tungsten trioxide (Pbcm, No. 57) by hybrid DFT (HSE06) -> energy of formation -2.1 eV/atom; vs expt.: WO3 (P21/c): formation enthalpy = -195.7 kcal/mol (298 K)
CsRb3Pb4Br12 (Pm) by DFT (r2SCAN) -> mean electronic relative permittivity 3.679, long-wavelength refractive index (mean over directions) 1.918
W2GaC (P63/mmc), at 3 GPa by DFT (PBEsol) (remark: without LO-TO splitting) -> top optical phonon 660 cm-1
AuY (Cmcm, No. 63) by DFT (r2SCAN) (remark: without LO-TO splitting) -> top optical phonon 156 cm-1
PbHgCu<sub>2</sub>S<sub>4</sub> (I-42m, No. 121) by PET-OMAD-S (machine-learned potential) -> lowest optical phonon at the zone centre (negative if imaginary) 44.86 cm⁻¹
Nb<sub>2</sub>Ti<sub>2</sub>SeS (Imma, No. 74), [010], [001] shear strain component = +3.38% by r²SCAN+D3(BJ) -> density of states within about 0.4 eV of the Fermi level 0.588 states/eV per atom, energy relative to the unstrained cell 2.297 meV/atom, shear stress 1.262 GPa
AlGa<sub>2</sub>In<sub>2</sub>N<sub>5</sub> (R3m, No. 160) by DFT-LDA -> volume 13 Å³/atom
xenon (P6<sub>3</sub>/mmc, No. 194), pressure: 1.5 GPa by DFT-LDA -> volume 43 Å³/atom
KInCl4 (I41/a) by r²SCAN+rVV10 -> theoretical band gap 4.1 eV
ordered Cd<sub>0.5</sub>Hg<sub>0.5</sub>Se (P4/mmm, No. 123) by DFT (PBEsol) -> volume 23 Å³/atom
Ag2In2SeTe3 (C2) by DFT (r2SCAN) -> energy of formation -0.4 eV/atom
InSrCsCl<sub>6</sub> (P312, No. 149) by optB88-vdW -> theoretical band gap 3.5 eV